Computed values

| compound | space group | case | functional | result |
|---|---|---|---|---|
| PbMgSSe | #187 | (11-20) surface plane, 4.0 Å thin film | r²SCAN | computed lowest direct bandgap 2.440 eV |
| Si₅C | #10 | arsenic-for-silicon substitution (site 3 of 5), 1 in every 20 substituted | vdW-DF2 | density of states within about 0.4 eV of the Fermi energy 0.105 states/eV per atom |